DFT results

1. titanium mononitride (Fm3̄m), in tension along [221], other stresses relaxed: PBEsol (remark: the same calculation in r2SCAN missed its lab check; in r2SCAN an instability sets in before the peak) ideal tensile strength (ITS, first local maximum in true stress) 62.8 GPa
2. aluminum nitride (P6₃mc), ordered alloy with boron at a site fraction x = 1/2 on the aluminum sublattice, wurtzite structure, neutral AlBN2 cell of symmetry P3m1, B fills whole (0001) planes, in tension along [0001], other stresses relaxed: PBEsol (remark: not checked against measurements; earlier instabilities weren't tested) ideal tensile strength (ITS, first local maximum in true stress) 55.5 GPa, nominal tensile strain at the stress maximum 15 %, Δσ_ideal/σ_ideal(pure host) 35.2 %
3. SiO2 (P3121), α-quartz structure, in tension along [2-1-13], other stresses relaxed: RPBE (remark: the same calculation in r2SCAN missed its lab check; the indices depend on the axes' setting, which may be turned 180° about c from the usual one; the crystal gives way abruptly) ideal tensile strength (ITS, first local maximum in true stress) 42.7 GPa
4. tungsten disilicide (I4/mmm), C11b structure, under a constant hydrostatic tension of 2 GPa, in tension along [001], other stresses relaxed, stress and strain counted from the hydrostatic state: r²SCAN (remark: not checked against measurements; in r2SCAN an instability sets in before the peak) ideal tensile strength (ITS, first local maximum in true stress) 37.4 GPa, nominal tensile strain at the stress maximum 16.2 %
5. Re substituting for Mo at the Σ9 (114)[1-10] symmetric tilt grain boundary in bcc Mo, one Re atom per 0.21 nm² of boundary, pulled along its normal at 0 K with the lateral lattice held, 36-site bicrystal 4.5 Å across at its narrowest with boundaries 14 Å apart: r²SCAN (remark: not checked against measurements; usually a few % past an instability) theoretical tensile strength (peak normal stress) 31.9 GPa
6. zinc(II) oxide (P6₃mc), wurtzite structure, in tension along [0001], other stresses relaxed: HSE06 on r²SCAN geometries (remark: the same calculation in r2SCAN missed its lab check) ideal strength in tension, estimated at the strain where the r2SCAN stress peaks 25.7 GPa
7. nickel monoaluminide (Pm3̄m), in tension along [100], other stresses relaxed: RPBE (remark: the same calculation in r2SCAN missed its lab check; in r2SCAN an instability sets in before the peak) ideal tensile strength (ITS, first local maximum in true stress) 36.0 GPa
8. Si (Fd-3m), ordered alloy with Ga on 1 of 16 Si sites, neutral Si15Ga cell of symmetry F-43m, in tension along [111], other stresses relaxed: PBEsol (remark: not checked against measurements; earlier instabilities weren't tested) ideal tensile strength (ITS, first local maximum in true stress) 19.7 GPa, nominal tensile strain at the stress maximum 20 %, Δσ_ideal/σ_ideal(pure host) -2.4 %
9. CoSi2 (Fm-3m), fluorite-type structure, under a constant hydrostatic pressure of 4 GPa, in tension along [111], other stresses relaxed, stress and strain counted from the hydrostatic state: r²SCAN (remark: not checked against measurements; the structure may change to another form before the highest stress; in r2SCAN an instability sets in before the peak) ideal tensile strength (ITS, first local maximum in true stress) 41.2 GPa, nominal tensile strain at the stress maximum 32.5 %
10. Σ5 (210)[001] symmetric tilt grain boundary in fcc Al, pulled along its normal at 0 K with the lateral lattice held, 32-site bicrystal 4.0 Å across at its narrowest with boundaries 15 Å apart, 450 eV cutoff: RPBE (remark: not checked against measurements; usually a few % past an instability) theoretical tensile strength (peak normal stress) 9.5 GPa
11. gallium(III) arsenide (F4̄3m), ordered alloy with zinc at a site fraction x = 1/8 on the gallium sublattice, neutral Ga7ZnAs8 cell of symmetry F-43m, in tension along [111], other stresses relaxed: r²SCAN (remark: not checked against measurements; earlier instabilities weren't tested) ideal tensile strength (ITS, first local maximum in true stress) 13.3 GPa, nominal tensile strain at the stress maximum 16.5 %, Δσ_ideal/σ_ideal(pure host) 1.6 %
12. ruthenium aluminide (Pm3̄m), in tension along [110], other stresses relaxed: r²SCAN (remark: this method missed its lab check; run without spin, though a magnetic state lies lower at the highest stress; in r2SCAN an instability sets in before the peak) ideal tensile strength (ITS, first local maximum in true stress) 38.9 GPa, ideal strength to Young's modulus ratio 0.127
13. carbon (P6₃/mmc), graphitic structure, in tension along [10-10], other stresses relaxed: rev-vdW-DF2 (remark: the same calculation in r2SCAN+rVV10 missed its lab check) ideal tensile strength (ITS, first local maximum in true stress) 101.8 GPa
14. aluminum arsenide (F4̄3m), in tension along [100], other stresses relaxed: RPBE (remark: the same calculation in r2SCAN missed its lab check) ideal tensile strength (ITS, first local maximum in true stress) 21.1 GPa
15. Ta (Im-3m), in tension along [211], other stresses relaxed: r²SCAN (remark: this method missed its lab check; the crystal gives way abruptly) ideal tensile strength (ITS, first local maximum in true stress) 15.1 GPa
16. substitutionally Se-doped Σ5 (310)[001] symmetric tilt GB in fcc Cu, one Se atom per 0.20 nm² of boundary, pulled along its normal at 0 K with the lateral lattice held, 40-site bicrystal 3.6 Å across at its narrowest with boundaries 12 Å apart: RPBE (remark: not checked against measurements; usually a few % past an instability) theoretical tensile strength (peak normal stress) 8.2 GPa